Crystal  System  Theory  Remark  ΔG°(25 °C) [kJ/mol]
aqueous conversion of [Co(NH3)(OH)(H2O)4]⁺ (octahedral, quartet) to [Co(NH3)(OH)(H2O)2]⁺ (tetrahedral, quartet)  H₂O(l) used to balance the equation  r2SCAN-D4/SMD//B3LYP-D4 with no outer waters  not checked against measurements; a structure keeps a stray imaginary mode  6.0
aqueous conversion of [Zn(NH3)5]²⁺ (trigonal bipyramidal, singlet) to [Zn(NH3)5(H2O)]²⁺ (octahedral, singlet)  H₂O(l) used to balance the equation  PBE0-D3(BJ)/SMD//B3LYP-D4 with no outer waters  not checked against measurements  11.9
aqueous conversion of [Mn(C2H4O7P2)(H2O)4]²⁻ (octahedral, sextet, ligand bound by 2 phosphoryl O, protonated at alcohol O) to [Mn(C2H4O7P2)(H2O)3]²⁻ (trigonal bipyramidal, sextet, ligand bound by 2 phosphoryl O, protonated at alcohol O)  balanced by liquid water; ligand, in any protonation state: 1-hydroxyethane-1,1-diphosphonate  LC-ωPBE-D3(BJ)/SMD//B3LYP-D4 with no outer waters  not checked against measurements  3.4
aqueous conversion of [In(C2H3O2)(H2O)5]²⁺ (capped trigonal prismatic, singlet, ligand bound by 2 carboxyl O) to [In(C2H3O2)(H2O)5]²⁺ (octahedral, singlet, ligand bound by 1 carboxyl O)  ligand, in any protonation state: acetate  ωB97M-V/SMD//B3LYP-D4 with 12 explicit outer waters and a learned potential's vibrations  not checked against measurements; unsure by about 10 kJ/mol  4.0
aqueous conversion of [CeF5(H2O)2]⁻ (pentagonal bipyramidal, singlet) to [CeF5(H2O)]⁻ (octahedral, singlet)  H₂O(l) used to balance the equation  r2SCAN-D4/SMD//B3LYP-D4 with no outer waters  not checked against measurements  -6.8
aqueous conversion of [Cu(H2NSO3)(H2O)3] (roughly tetrahedral, singlet, ligand bound by 1 amide N) to [Cu(H2NSO3)(H2O)2] (T-shaped, singlet, ligand bound by 1 amide N)  balanced by liquid water; ligand, in any protonation state: sulfamate  r2SCAN-D4/SMD//B3LYP-D4 with no outer waters  not checked against measurements  -3.2
aqueous conversion of [Ce(C2H4O2)(OH)(H2O)7]³⁺ (capped square antiprismatic, singlet, ligand bound by 1 carboxyl O, protonated at carboxyl O) to [Ce(C2H4O2)(OH)(H2O)6]³⁺ (square antiprismatic, singlet, ligand bound by 1 carboxyl O, protonated at carboxyl O)  balanced by liquid water; ligand, in any protonation state: acetate  ωB97M-V/SMD//B3LYP-D4 with no outer waters  not checked against measurements  6.0
aqueous conversion of [Zn(CH3S)(H2O)4]⁺ (distorted trigonal bipyramidal, singlet, ligand bound by 1 thiol S) to [Zn(CH3S)(H2O)5]⁺ (octahedral, singlet, ligand bound by 1 thiol S)  balanced by liquid water; ligand, in any protonation state: methanethiolate  ωB97M-V/SMD//B3LYP-D4 with no outer waters  not checked against measurements  7.1
aqueous conversion of [La(C5H7O2)(H2O)7]²⁺ (tricapped trigonal prismatic, singlet, ligand bound by 2 carbonyl O) to [La(C5H7O2)(H2O)5]²⁺ (capped octahedral, singlet, ligand bound by 2 carbonyl O)  balanced by liquid water; ligand, in any protonation state: acetylacetonate  PBE0-D3(BJ)/SMD//B3LYP-D4 with no outer waters  not checked against measurements  1.2
aqueous conversion of [Ni(C6H6NO6)(H2O)2]⁻ (octahedral, triplet, ligand bound by 1 amine N and 3 carboxyl O) to [Ni(C6H6NO6)(H2O)3]⁻ (octahedral, triplet, ligand bound by 1 amine N and 2 carboxyl O)  balanced by liquid water; ligand, in any protonation state: nitrilotriacetate  ωB97M-V/SMD//B3LYP-D4 with no outer waters  not checked against measurements  26.3
aqueous conversion of [Ga(C2H8N2)2(H2O)2]³⁺ (octahedral, singlet, ligand bound by 4 amine N) to [Ga(C2H9N2)2(OH)2(H2O)]³⁺ (trigonal bipyramidal, singlet, ligand bound by 2 amine N, protonated at amine N ×2)  balanced by liquid water; ligand, in any protonation state: ethylenediamine  LC-ωPBE-D3(BJ)/SMD//B3LYP-D4 with no outer waters  not checked against measurements  35.4
aqueous conversion of [Ti(C2H5O2)(OH)3] (distorted trigonal bipyramidal, singlet, ligand bound by 1 alcohol O and 1 alcohol OH, protonated at coordinated alcohol O) to [Ti(C2H5O2)(OH)3(H2O)2] (octahedral, singlet, ligand bound by 1 alcohol O, protonated at alcohol O)  balanced by liquid water; ligand, in any protonation state: ethylene glycol  ωB97M-V/SMD//B3LYP-D4 with no outer waters  not checked against measurements  31.6